First-principles data

Q: What does transition-state theory on HSE06-D3(BJ)//r2SCAN+rVV10 give for the reaction O-H* + IMe → O* and (IMe·H)* (IMe = 1,3-dimethylimidazol-2-ylidene) on methylated amorphous SiO$_2$ as a model for SiOCH, with 2.8 Si–CH$_3$ nm⁻² and 1.4 OH nm⁻² (1.45 nm² supercell, gas pressure 10 Pa) (remark: r2SCAN+rVV10 missed its lab check on sticking probabilities; one patch of a glass that a learned potential made; the slab may have a lower form)?
A: The log10 of the reverse rate constant in s⁻¹ (250 °C) is 12.9 and the log10 of the forward rate per site in s⁻¹, ignoring the reverse reaction (250 °C) is 4.4.